When Al(CH3CH(CH2)CH3)3 adsorbed on Al/Cu-terminated η2-CuAl(001) (axes b < c < a) is calculated with r²SCAN+rVV10//rev-vdW-DF2 (remark: the same calculation in rev-vdW-DF2 missed its lab check; a pose with a barely broken bond is lower; some starts fell apart, so it may be short-lived), the adsorbate binding energy (negative = attractive) is -1.70 eV and the reaction energy of formation from solid aluminum, gaseous CH4 and gaseous H2 is 7.07 eV.

When the reactant complex of the gas-phase ligand exchange YCp3 + AlH3 → YHCp2 + AlH2Cp (singlet) is calculated with ωB97X-D3(BJ), the S − S(separated reactants) at 298 K and 1 bar is -136.2 J/(mol K) and the Hirshfeld fragment charge (first reactant) is 0.30 e.

We ran PW6B95-D3(BJ)//ωB97X-D3(BJ) on H2O oxidative addition at Rh(Me-amd)(CO)2 forming RhH(Me-amd)(OH)(CO)2 in the gas phase (Me-amd: N,N'-dimethylacetamidinate) (remark: the same calculation in ωB97M-V missed its lab check on activation energies) and found that its enthalpy barrier at 298 K with respect to the free reactants on the singlet potential energy surface is 181.0 kJ mol⁻¹.

We ran HSE06//r²SCAN+rVV10 on a single Ru adatom on monolayer WS2 under 3% of biaxial tension (remark: the same calculation in r2SCAN+rVV10 missed its lab check on barriers) and found that its activation energy for adatom hopping along the easiest direction is 0.978 eV.

When an O atom (bonded to 4 Ga; 3.65 Å from the defect) at interstitial H (charge -1; as a hydroxyl; nearest metals Ga at 2.5 Å, Ga at 2.6 Å, In at 2.9 Å, In at 3.1 Å and Ga at 3.3 Å) in amorphous InGaO_x (In/Ga = 1/2) is calculated with HSE06 on r²SCAN geometries (remark: such values missed their lab check; a learned potential made the glass; it may ionize in a larger cell; metals trap two of the electrons, and in HSE06 such forms are almost never as stable as charge +1), the NQCC C_Q for ¹⁷O is 3.24 MHz.

When rhodium diffusion via vacancies in nickel disilicide [Fm-3m] (Ni-site substitutional–vacancy pair, vacancy also on the Ni site) is calculated with PBEsol on r²SCAN geometries (remark: not checked against measurements), the solute–vacancy binding enthalpy at 0 K (positive when the pair is bound) is 0.01 eV.

We ran r²SCAN + Landauer transport on W substituting for Cu at the (211) twin boundary of θ-CuAl2 (solute coverage 1.36 atoms/nm²) (remark: this method missed its lab check on pure metals' clean boundaries; may include another fault beside the boundary; may not be converged) and found that its added area-specific resistance vs. the undoped boundary is 0.14 fΩ m², its specific resistance (resistance × area) is 1.05 fΩ m², its electron reflection coefficient R (mean) is 50.1 % and its ballistic Landauer conductance per unit area is 0.4753 ×10¹⁵ S/m².

When an ordered alloy with Si on 1 of 8 N sites in titanium nitride [Fm-3m] (neutral Ti8N7Si cell of symmetry Fm-3m) is calculated with r2SCAN (remark: good to about 1 Å³), the volume change per Si atom relative to the pure host is 13.0 Å³.

We ran rev-vdW-DF2 on H atom adsorbed on Ir(211) at a F precoverage of 14.6 nm⁻² (supercell area of 1.09 nm²) (remark: the layer rearranges into a lower form than its reference; the layer has a lower arrangement that the search missed) and found that its q_ads (Bader) is 0.05 e, its ΔΦ_ads is -0.03 eV and its highest harmonic vibrational frequency of the adsorbate is 2138 cm-1.

We ran HSE06 on oxygen vacancy with incorporated hydrogen near the interface between amorphous Al2O3 and the amorphous SiO2 beneath it (2.6 Å from interface 1 on the amorphous Al2O3 side) (remark: one site in one model; includes a wider rearrangement of the stack; an unsure charge correction; not checked against measurements) and found that its energy required to remove the H atom to a free neutral atom at fixed defect charge -1 is 3.74 eV and its binding energy of H relative to a free H atom (positive if bound), Fermi level at the CBM of amorphous Al2O3 is 2.88 eV.

When one NH3 molecule in B-doped silica glass with B/Si = 4/15 (simulated as Si30B8O72) (most stable location in one simulation box, center-to-nearest-atom distance in undisturbed glass: 2.13 Å, shortest contact: N···B 1.64 Å) is calculated with r²SCAN+rVV10 (remark: not checked against measurements; the glass is a bond-switching model), the binding energy of the dissolved species in the host (free gas as zero, negative if bound) is -1.05 eV and the ΔZPE of dissolution is 0.18 eV.

When the band of the antisymmetric Ge-O stretch of OH bonded to Ge (one mode per cell) at the reacting site after the step Ge-O-H* + HfCl4 → Ge-O-HfCl3* + HCl (earlier: GeCl4 binds at O-H and loses Cl as HCl, then H2O replaces the grafted group's Cl with OH, releasing HCl (three times)) on α-cristobalite SiO2(101) with 4.9 single silanols per nm² (1.6 nm² cell) is calculated with rev-vdW-DF2 (remark: the product may have lower forms), the bond length averaged over the stretching bonds is 1.755 Å.

When dissolved Pd in W [Pm-3n] is calculated with optB86b-vdW on r²SCAN geometries (remark: the same calculation in r2SCAN missed its lab check on differences between solutes), the equilibrium E_a for diffusion via vacancies, from the ground-state site is 6.43 eV.

When a ferroelectric o-phase (Pca21) HfO2 (001) layer between two grounded Ti-terminated TiN (111) contacts (8 cation planes thick, rock-salt TiN strained to fit the film, abrupt single-domain model, polarization counted from cubic fluorite, with 1/2 O removed for each outermost cation at its top interface, polarized away from the top interface) is calculated with LDA on r²SCAN+rVV10 geometries (remark: the same calculation in HSE06 missed its lab check), the electron Schottky barrier height with polarization pointing away from the interface is 0.96 eV, the electron Schottky barrier height with polarization pointing toward the interface is 1.04 eV, the Φ_p (P pointing away from the interface) is 3.34 eV and the Φ_p (P pointing toward the interface) is 3.27 eV.

We ran r2SCAN on a Zn atom (with a share of the trapped electrons; neighbours O at 1.96, 1.98 and 1.99 Å; nearest metal Zn at 2.34 Å; 4.86 Å from the defect) at interstitial H (charge -1; as a hydroxyl; nearest metals Zn at 2.3 Å, Zn at 2.3 Å, Zn at 2.6 Å, In at 2.6 Å and In at 2.6 Å) in amorphous InZnO_x (In/Zn = 1/5) (remark: not checked against measurements; a learned potential made the glass; metals trap two of the electrons, and in HSE06 such forms are almost never as stable as charge +1; without the cell's charged background, about 0.2 eV higher per unit of positive charge; with the core hole its sign may differ) and found that its initial-state Zn 1s binding energy relative to the average for zinc in the defect-free film is 0.70 eV and its defect-induced initial-state shift in the Zn 1s binding energy of the same atom is 0.64 eV.

When an In atom (bonded to 6 O at 2.07 to 2.48 Å) in a-InGaZnO (In:Ga:Zn = 4:1:1) (melt-quench model no. 5, without defects) is calculated with HSE06 on r²SCAN geometries (remark: such values missed their lab check, which had only other elements; a learned potential made the glass), the quadrupole coupling constant C_Q of ¹¹⁵In is -167 MHz.

When the pre-reaction complex for the gas-phase abstraction reaction RuH2(PF3)4 + H → RuH(PF3)4 + H2 (multiplicity = 2) is calculated with ωB97X-D3(BJ), the Ru–H separation for the bond that undergoes scission in the reaction is 1.63 Å, the MBO(Ru–H) for the bond broken during the reaction is 0.80, the H–H distance (bond formed in the reaction) is 3.17 Å and the Mayer bond index for the H-H bond formed by the reaction is 0.00.

We ran PBE0-D3(BJ)/SMD//B3LYP-D4 on the breaking of the Si-O bond in a cluster model of SiO2, SiF3-OSiH3, on reaction with OH⁻ in the aqueous phase (explicit solvation by 2 further H2O, 1 mol dm⁻³ etchant, associative mechanism as an alternative to the lowest route found) (remark: this method missed its lab check; rough, as a constrained structure stands in for a saddle) and found that its Gibbs energy of activation at 25 °C taken as the largest increase from the reactants or any preceding minimum is 69.9 kJ mol⁻¹.

We ran r²SCAN on HSE06 geometries on titanium incorporated on the magnesium sublattice neighboring sodium incorporated on the magnesium sublattice (Ti_{Mg}–Na_{Mg}) in rock salt magnesium oxide (charge 0, spin 1/2, about Cs symmetry, nucleus: Mg with 6 O at 2.08 to 2.13 Å, 2.98 Å from the atom with the most spin, mean of 2 alike) and found that its ²⁵Mg quadrupolar coupling constant C_Q is -1.65 MHz and its spin-up minus spin-down electron count in the atom's Voronoi cell is 0.003 electrons.

We ran r²SCAN+rVV10 on ZnO with dual cation substitution by Na (16.7%) and Y (16.7%) in the layered-hexagonal (h-BN-type) phase, layers held planar (zero pressure, one Zn32Na8Y8O48 SQS) and found that its CN_eff(Zn) is 4.1, its mean interatomic distance from Zn to its bonded neighbors is 2.024 Å, its CN_eff(Na) is 4.7, its mean interatomic distance from Na to its bonded neighbors is 2.272 Å, its CN_eff(Y) is 5.0 and its mean interatomic distance from Y to its bonded neighbors is 2.205 Å.

We ran PBEsol on r²SCAN geometries on an extra Ta atom in organosilicate glass (SiCOH) with CH2 as a quarter of its bridges (charge +3, Fermi level at mid-gap, mean over cells' lowest sites) (remark: not checked against measurements; the glass is a bond-switching model) and found that its solution energy with bulk tantalum as the reference state is 8.30 eV and its solution energy relative to a free Ta atom is -0.64 eV.

When one impact of a neutral 25 eV Ar atom on clean Si(100)-p(2×2) asymmetric-dimer surface after addition of 16.9 F/nm² (θ = 0°, aim point 0.1 Å from the topmost Si atom, impact parameters 1.43 Å to F at 0.7 Å above the top and 1.53 Å to F at 0.7 Å above the top, T = 0 K, depth positive below the host's topmost atom and negative above) is calculated with r²SCAN molecular dynamics (remark: the total energy wasn't well conserved; one trajectory, not a mean), the E_kin of the projectile at 1.2 fs is 25.03 eV, the E_kin of the projectile at 7.1 fs is 24.87 eV, the E_kin of the projectile at 13 fs is 23.28 eV, the E_kin of the projectile at 20.4 fs is 13.39 eV, the E_kin of the projectile at 24.6 fs is 4.30 eV and the E_kin of the projectile at 50.2 fs is 0.63 eV.

When the aqueous cleavage of the Si-O bond of Si(OH)3-OB(OH)2 (a cluster model of borosilicate glass) by HF with H3PO4 (3 further explicit waters, etchant at 1 mol/L, its parts already together, associative path) is calculated with ωB97M-V/SMD//B3LYP-D4 (remark: this method missed its lab check), the Gibbs free energy change from the separated reactants to the product complex at 25 °C is -5.1 kJ mol⁻¹.

We ran HSE06 on magnesium incorporated on the silicon sublattice neighboring boron incorporated on the silicon sublattice (Mg_{Si}–B_{Si}) in β-silicon nitride (charge -2, spin 1/2, about Cs symmetry, nucleus: Mg with 4 N at 1.93 to 2.00 Å, part of the defect, 2.0 Å from the atom with the most spin) (remark: the isotropic part lacks core polarization) and found that its isotropic HFCC of magnesium-25 is 3.56 MHz and its b(²⁵Mg) = (A∥ − a)/2 is -0.15 MHz.